DFT results

When Be3ZnO4 (I-42m) (+1.5% biaxial strain in the (001) plane) is calculated with PET-MAD-S 1.6 (machine-learned potential), the volume is 8.0 Å³ per atom.
When TiNbAlC (P-6m2) (+1.6% biaxial strain in the (0001) plane) is calculated with GGA-PBEsol, the volume is 14.2 Å³ per atom.